Computed values

formula & space group & system & functional & result \\
\hline
RhZn3As3 & P21/m & - & r2SCAN+rVV10 & mass density 6.69 g cm⁻³; energy above the convex hull of competing phases 96 meV per atom; cohesive energy (E_coh) 3.12 eV per atom; N(E_F) 0.18 per eV per atom \\
monoclinic cupric oxide & C2/c, monoclinic & - & r2SCAN+U & calculated smallest direct band-gap energy E_g,dir 1.33 eV \\
hexagonal tungsten dioxide & P6_3/mmc, hexagonal & - & r2SCAN+rVV10 & elastic shear modulus 69 GPa; Young's modulus of elasticity 173 GPa \\
triclinic La3As4 & P-1, triclinic & - & r2SCAN+rVV10 & mass density 5.90 g cm⁻³; energy above the convex hull of competing phases 49 meV per atom; cohesive energy (E_coh) 5.10 eV per atom; N(E_F) 0.05 per eV per atom \\
orthorhombic HfZn3 & Cmcm, orthorhombic & (132) facet & r²SCAN & vacuum work function 4.5 eV \\
monoclinic Mg2Ga2O5 & C2/m, monoclinic & - & r²SCAN & V/N 10 Å3/atom \\
monoclinic SbAsS3 & P2_1/c, monoclinic & - & the RPA on a reaction (on r2SCAN's orbitals) & RPA energy release (−ΔE) for the O2 uptake reaction 3.81 eV per molecule \\
monoclinic Gd3Nb4O3 & P2_1/m, monoclinic & - & r²SCAN & mass density 9.28 g cm⁻³; energy above the convex hull of competing phases 98 meV per atom; cohesive energy (E_coh) 6.39 eV per atom; N(E_F) 0.72 per eV per atom \\